At the rev-vdW-DF2 level, CoF₃ [#167] (remark: open d shells are described poorly without a U) shows a highest phonon wavenumber, LO-TO splitting not included of 571 1/cm, a zero-point energy of 0.066 eV atom⁻¹ and a molar vibrational entropy at 298 K (per mole of formula units) of 69.8 J/(mol K).
At the hybrid DFT (HSE06) level, a Si vacancy near the HfO₂/Si(001) interface (in Si, 4.6 Å from interface 1 (upper Si(001) face in contact with HfO₂), site coordinated by 4 Si) (remark: one site in one model; one charge is only metastable; the defect moves or rebonds away from this site; not converged with the cell's size; this method missed its lab check) shows a Fermi energy relative to the Si VBM at which charge states -1 and -2 are equally stable of 1.22 eV, an E_CBM(Si) − ε(-1/-2) of -0.09 eV, a -1/-2 trap level above the valence band edge of amorphous HfO₂ of 3.44 eV and an E_C − E_t (-1/-2, a-HfO₂) of 2.11 eV.
At the harmonic transition-state theory on rev-vdW-DF2 level, the reaction SiCl2I2* → SiClI2* + Cl* on Si-terminated TaSi2(10-12) (remark: this method missed its lab check on barriers) shows a log10 k_fwd (s⁻¹) at 200 °C of 8.5, a log10 k_fwd (s⁻¹) at 300 °C of 9.2, a log10 k_fwd (s⁻¹) at 400 °C of 9.6, a log10 of the site-normalized backward rate constant in s⁻¹ at unit coverages, 300 °C of -3.0 and a common logarithm of the reaction probability per molecule striking the surface from the gas at 300 °C of -3.1.
At the DFT (r2SCAN) level, an In atom (bonded to 5 O; 3.88 Å from the defect) at an O vacancy (charge +2; the missing O was bonded to 2 Ga and 1 Zn; nearest metals Zn at 1.8 Å, Ga at 2.2 Å, Ga at 2.3 Å, Zn at 2.9 Å and Zn at 3.4 Å) in InGaZnO₄ in the amorphous phase (remark: such values missed their lab check, which had only other elements; a learned potential made the glass) shows a C_Q (e²qQ/h) of ¹¹⁵In of -153 MHz and an asymmetry parameter η of the electric field gradient tensor of 0.85.
According to ωB97M-V//ωB97X-D3(BJ), the gas-phase dissociation CF3CF=CHF⁻ → CF3CFCF⁻ + H (parent molecule: (Z)-1,2,3,3,3-pentafluoropropene) (remark: not checked against measurements; the ion is twisted about the double bond; the ion is at best metastable) has a D(0 K) of 2.08 eV.
At the HSE06 on r2SCAN geometries level, interstitial H (charge 0; as H on metal; nearest metals Zn at 1.9 Å, In at 2.2 Å, Ga at 2.2 Å, Ga at 3.1 Å and Ga at 3.3 Å) in amorphous In-Ga-Zn oxide (In:Ga:Zn = 1:3:2) (remark: not checked against measurements; a learned potential made the glass; the structure isn't a minimum in HSE06; this form is never the stable one in HSE06) shows a root-mean-square width of the entire electron spin resonance spectrum arising from indium, gallium and hydrogen hyperfine interactions of 30.7 mT, an rms width of the whole ESR spectrum from In, Ga and H hyperfine coupling with the dominant nucleus omitted of 19.6 mT and an effective fraction of the ~170-atom cell over which the spin is delocalised (participation ratio) of 0.027.
At the r2SCAN-D4//ωB97X-D3(BJ) level, the gas-phase dissociative electron attachment e⁻ + WO2Cl2 → WOCl2 + O⁻ (remark: not checked against measurements; a ground state's spin is unsure) shows a thermochemical threshold E_th(0 K) of 5.84 eV.
According to one-shot HSE06 on r2SCAN+rVV10 orbitals and geometries, an unsupported (100) nanosheet comprising 5 cationic layers of orthorhombic Pca21-ZrO₂ (c as the polar axis, unpassivated) (remark: not checked against measurements; it may have no barrier to the lower form; only metastable; the k-mesh can miss a band edge) has an IP (average of both sides) of 8.34 eV, an electron affinity averaged over both surfaces of 3.13 eV and a calculated VBM–CBM gap (counting any surface states) of 5.2 eV.
At the harmonic transition-state theory on optB88-vdW//rev-vdW-DF2 level, AlH(CH₃)₂Cl* + TaCl₄* → Ta(CH₃)Cl₄* + AlH(CH₃)Cl* on Al₃Ta(110) (Al termination) (remark: the same calculation in rev-vdW-DF2 missed its lab check on barriers; the program warned about an electronic state; the saddle is only one stage's, and another may be higher; the barrier may be too low, as DFT didn't follow the whole path; DFT didn't follow the whole path) shows a log10 of the site-normalized forward rate constant in s⁻¹ at unit coverages, 200 °C of -12.7, a log10 of the site-normalized forward rate constant in s⁻¹ at unit coverages, 300 °C of -8.5 and a log10 of the site-normalized forward rate constant in s⁻¹ at unit coverages, 400 °C of -5.6.
According to transition-state theory on rev-vdW-DF2//r2SCAN+rVV10, the reaction [C4H9O3P]H* + RuO4 → [C4H9O3P]ORuO2(OH)* at a full inhibitor layer of butylphosphonic acid (bound by BuPO3H2 → PC4H10O3* + ½ H2; 5.6 per nm²) on bare TiN(100) (1.78 nm² cell, gas at 10 Pa) (remark: not checked against measurements; an unconfirmed saddle; its electronic state is in doubt; the adsorbed precursor is ionized, so this holds only at about one per cell; with estimated vibrations) has a log10(net TOF / s⁻¹) at 150 °C, without competing reactions of -9.4, a log10(net TOF / s⁻¹) at 250 °C, without competing reactions of -7.7 and a log10(net TOF / s⁻¹) at 350 °C, without competing reactions of -6.5.
According to DFT (r2SCAN), O on the F site (O(F)) in CaF₂ [#225] (remark: the spin is unsure) has an unpaired-spin count for q = +2 of 1, an unpaired-spin count for q = +1 of 2, an unpaired-spin count for q = 0 of 1, an unpaired-spin count for q = -1 of 0.0, an O site-projected magnetic moment inside the PAW augmentation sphere, defect charge +2 of 0.60 Bohr magnetons and an O site-projected magnetic moment inside the PAW augmentation sphere, defect charge +1 of 1.37 Bohr magnetons.
At the ωB97M(2)//PBE0-D3(BJ) level, the gas-phase reaction HfF2Cl2 → HfFCl2 + F (remark: not checked against measurements) shows a bond-breaking enthalpy at 298 K of 657.3 kJ mol⁻¹.
According to DD-RSH-CAM, Zr on Hf's site in HfSiO4 [I41/amd] (remark: this charge state isn't settled) has a nearest-neighbour Zr–O distance, charge state -1 of 2.21 Å, an off-center displacement of Zr (charge state -1) of 0.00 Å, a nearest-neighbour Zr–O distance, charge state -2 of 2.19 Å and an off-center displacement of Zr (charge state -2) of 0.03 Å.
According to harmonic transition-state theory on RPBE//rev-vdW-DF2, SiH₃OC(CF₃)(CHC(CF₃)(O))* → SiH₂OC(CF₃)(CHC(CF₃)(O))* + H* on Ir(111) (remark: a pose with a barely broken bond is lower; the path may rise further; it probably has a faster way to split; only an estimate, as no saddle converged) has a log10 of the site-normalized backward rate constant in s⁻¹ at unit coverages, 300 °C of 2.3.
According to hybrid DFT (HSE06), H in an interstitial position adjacent to Cu on the Zn site (Hᵢ–Cu(Zn)) in wurtzite OZn [#186] (charge +1, spin 1/2, about Cs symmetry, nucleus: Zn with 4 O at 1.96 to 2.02 Å, 3.04 Å from the atom with the most spin, mean of 2 alike) (remark: the isotropic part lacks core polarization) has a ⁶⁷Zn HFC tensor eigenvalue of least magnitude of -1.94 MHz, a ⁶⁷Zn principal hyperfine coupling constant (intermediate in magnitude) of -2.10 MHz and a largest-magnitude principal value of the ⁶⁷Zn hyperfine tensor of -2.67 MHz.
At the HSE06 ΔSCF on r2SCAN+rVV10 geometries level, a C atom (in C12H33N4Ti; bonded to 3 H and C; one of 4 alike) of reacted Ti(NEtMe)4 (turned into C12H33N4Ti (with H from the slab, on O)) on low-cristobalite SiO₂ (101) facet terminated by single silanols at 4.9/nm² (adsorbed at a surface density of 0.61 × 10¹⁴ per cm²) (remark: not checked against measurements; other products may be lower) shows a core-level C 1s binding-energy shift (relative to C bonded to 3 H and C in gaseous Ti(NEtMe)4) of 0.12 eV.
At the DFT (r2SCAN) level, an O atom (bonded to 1 Ga and 2 Zn at 1.81 to 1.95 Å) in amorphous Ga-Zn-O with Ga:Zn = 1:1 (no defects, quench #1) (remark: such values missed their lab check; a learned potential made the glass; the sign means little, as η is near 1) shows a C_Q(¹⁷O) of -4.60 MHz and an asymmetry parameter η of the electric field gradient tensor of 0.99.
According to r2SCAN+rVV10, Sc-doped layered hexagonal AlN (25% of cation sites, layers held flat) (in-plane cell vectors of the wurtzite phase's (0001) plane scaled by -2% biaxial strain, one special quasi-random Al₃₆Sc₁₂N₄₈ cell) has an effective coordination number (ECN) of Al of 3.2, an average bond length of Al of 1.794 Å, an effective coordination number (ECN) of Sc of 4.1, an average bond length of Sc of 2.000 Å, an effective coordination number (ECN) of N of 3.2 and an average bond length of N of 1.828 Å.
According to r2SCAN+rVV10 with HSE06 band edges, B on the Sb site (B(Sb)) in orthorhombic Sb₂Se₃ (4c Wyckoff site, 6 Se neighbors at an average of 2.95 Å, chemical potentials referenced to the elemental phases (Δμ_i = 0)) (remark: not checked against measurements) has a defect formation energy with E_F halfway between the VBM and CBM of 1.15 eV and a most stable charge state with the Fermi level at midgap of 0.00 e.
At the PBEsol + Boltzmann transport with a constant mean free path level, Ni₂Zr [#227] (r2SCAN-relaxed structure) (remark: the same calculation in r2SCAN missed its lab check; the lattice has imaginary phonons at 295 K in one or more functionals; the mean Hall coefficient's sign depends on the scattering that is assumed) shows a weak-field ordinary Hall coefficient at 295 K of -0.696 ×10⁻¹⁰ m³/C.
At the CCSD(T)//ωB97X-D3(BJ) level, electron-impact cracking of CoCl₂(C₂H₄) gas to CoCl(C₂H₄)⁺ + Cl + 2e⁻ (remark: not checked against measurements) shows a thermochemical threshold E_th(0 K) of 11.24 eV.
At the RPBE ΔSCF on r2SCAN+rVV10 geometries level, a C atom (in C6H18N3Si; bonded to 3 H and N; C-N 1.48 Å; one of 5 alike) of reacted SiH(NMe2)3 (split into C6H18N3Si (on Ru) and H (on Ru)) on bare (0001)-oriented ruthenium surface (adsorbed at a surface density of 0.99 × 10¹⁴ per cm²) (remark: not checked against measurements; other products may be lower) shows a shift in carbon 1s binding energy from that of carbon bonded to 3 H and N in tris(dimethylamino)silane vapour, on adding the work function of the surface without the adsorbate of -0.78 eV.
According to harmonic free energies on r2SCAN+rVV10//rev-vdW-DF2, an overlayer of I atoms on the mixed Si/Ti termination of C54-type TiSi₂(131) (axes chosen so that a < b < c) (supercell area of 1.11 nm²) (remark: not checked against measurements; rough, and ignores reactions) has an equilibrium adsorbate coverage at 200 °C, p(I2) = 10 Pa of 5.4 per nm², an equilibrium adsorbate coverage at 300 °C, p(I2) = 10 Pa of 5.4 per nm² and an equilibrium adsorbate coverage at 400 °C, p(I2) = 10 Pa of 5.4 per nm².
According to r2SCAN+rVV10, clean GaAs(110) with adsorbed O₂ (adsorbed as the whole molecule, 0.74 per square nanometre) (remark: a bond of the surface opens) has a shortest interfacial O-Ga bond, adsorbate O to substrate Ga of 1.91 Å, a shortest interfacial O-As bond, adsorbate O to substrate As of 1.87 Å and a largest adsorption-induced change in O-O bond length of 0.297 Å.
According to CCSD(T)//ωB97X-D3(BJ), the gas-phase dissociation Se(NH2)(NEtMe) → Se(NH2) + NEtMe (remark: not checked against measurements) has a bond dissociation energy at 0 K of 2.02 eV.
According to HSE06-D3(BJ) on r2SCAN+rVV10 geometries, SnS₂ on ZrS₂ (antiparallel heterobilayer, AbC AcB → AbC BaC sliding) (sites labeled bottom to top, uppercase for anions and lowercase for cations, strained to the same lattice parameter) (remark: not checked against measurements) has a change in the vacuum-to-vacuum electric potential difference, top minus bottom of -41.5 mV and a magnitude of ΔP_2D/2 on switching (out-of-plane dipole per unit area) of 0.184 pC/m.
At the HSE06 on r2SCAN geometries level, an O atom (neighbours Ga at 1.84 Å (which has 4 O), In at 2.07 Å (4 O), In at 2.26 Å (7 O); 2.46 Å from the defect) at an O vacancy (charge +1; the missing O was bonded to 1 In, 1 Ga and 1 Zn; nearest metals Zn at 1.8 Å, In at 1.9 Å, Ga at 2.4 Å, Zn at 3.0 Å and In at 3.3 Å) in In-Ga-Zn oxide (amorphous, 2:1:2 metal atomic ratio) (remark: not checked against measurements; a learned potential made the glass; this form is never the stable one in HSE06) shows a ¹⁷O a_iso of -53.2 MHz, a ¹⁷O hyperfine tensor eigenvalue closest to zero of -40.6 MHz, an intermediate-magnitude ¹⁷O A-tensor principal component of -40.9 MHz and an oxygen-17 principal hyperfine parameter A of largest magnitude of -78.2 MHz.
At the r2SCAN+rVV10 level, an unsupported (111) nanosheet comprising 5 cationic layers of orthorhombic Pca21-Hf₀.₅Zr₀.₅O₂ (P_s along c, interleaved Hf and Zr atomic layers, each surface carrying 1 H₂O and the positive one donating 1 H⁺ to the negative one, counts per 45 Å² cell) (remark: not checked against measurements) shows a mean distance from OH to its 2 neighboring cations at the surface with negative polarization charge of 2.15 Å and a Bader charge averaged over OH species bonded to 2 cations at the surface with negative bound charge of -0.70 e.
At the DFT (r2SCAN) level, Sr on the Al site (Sr(Al)) in w-AlN (charge state -1) shows a Sr displacement from the ideal lattice site of 0.06 Å.
According to harmonic transition-state theory on RPBE//rev-vdW-DF2, the elementary step Ir(CH₂CCH₂)(CO)₃* → Ir(CO)₃* + CH₂CCH₂* on Si-terminated IrSi(011) (b < a < c setting) has a log10 k_fwd (s⁻¹) at 200 °C of 7.7, a log10 k_fwd (s⁻¹) at 300 °C of 8.6, a log10 k_fwd (s⁻¹) at 400 °C of 9.3 and a log10 of the site-normalized backward rate constant in s⁻¹ at unit coverages, 300 °C of 6.4.
According to r2SCAN (VASP), C on Ge's site at the coherent twin boundary on (111) in Ge [Fd-3m] (charge 0) (remark: not checked against measurements) has a ΔE_seg (site adjacent to the fault plane, nearest position, negative = segregation favored) of 0.042 eV, an E_seg at the most stable site near the fault, negative for binding of -0.012 eV and a change in fault energy per 1% of sites, estimated for a dilute random solid solution of -0.9 mJ/m².
At the DFT (LDA) level, polar orthorhombic (Pca21) ZrO2 with Al on 6.25% of the cation sites and W on 3.12% of the cation sites (stress-free, one quasi-random Zr29Al2WO64 cell) (remark: not checked against measurements) shows a mean optical dielectric constant of 5.48.